Simulation summary

triclinic Te<sub>7</sub>O<sub>12</sub>F<sub>4</sub> [P1, #1]; r2SCAN+rVV10; ε(0) 11.1
orthorhombic Zr<sub>7</sub>Zn [Fmm2, #42]; PBEsol; bulk resistivity at room temperature 147.0 μΩ cm
ZnHfSe3 [Cmc21]; a calculation of effective masses (r2SCAN on HSE06+D3's structure, without spin-orbit coupling); direction-averaged hole mass 0.89 mₑ; electron density-of-states effective mass 1.72 mₑ; m*<sub>e</sub> along the lightest axis 0.28 mₑ; heaviest principal electron mass 3.05 mₑ; energy separation to the next conduction band at the CBM 0.34 eV; density of states effective mass of holes m<sub>dh</sub> 2.01 mₑ
tetragonal BeGa<sub>2</sub>O<sub>4</sub> [I-42d, #122]; r2SCAN; effective mass of electrons 0.34 mₑ
monoclinic Cs<sub>2</sub>PaF<sub>7</sub> [C2/c, #15]; r2SCAN; formation energy -3.77 eV atom⁻¹
orthorhombic Tl<sub>2</sub>Pd<sub>3</sub>Se<sub>4</sub> [Fmmm, #69]; r2SCAN, of the electrons alone, at long wavelengths; optical birefringence 0.523; refractive index n 3.840
tetragonal SrPt<sub>2</sub>Si<sub>2</sub> [I4/mmm, #139]; PBE; theoretical density 9.40 g/cm3; energy above the lowest-energy combination of other phases 15 meV per atom; cohesive energy 5.21 eV atom⁻¹; Fermi-level density of states 0.51 per eV per atom
NaHCl2 [C2/m]; r2SCAN; r2SCAN-calculated ε<sub>inf</sub> 2.41
LiCo4AlO8 [F-43m]; r2SCAN, of the electrons alone, at long wavelengths; refractive index n 2.409; optical birefringence 0.000
tetragonal TlBF<sub>4</sub> [I4<sub>1</sub>/amd, #141]; HSE06; formation energy -2.77 eV atom⁻¹
monoclinic Cr<sub>2</sub>Se<sub>2</sub>S [C2/m, #12]; r2SCAN; maximum local magnetic moment 2.91 μB; magnetization 0.00 T; energy advantage of parallel spin alignment over the best alternative arrangement -5 meV per magnetic atom
cubic Cs<sub>2</sub>LiAlF<sub>6</sub> [Fm-3m, #225]; r2SCAN; formation energy -3.38 eV atom⁻¹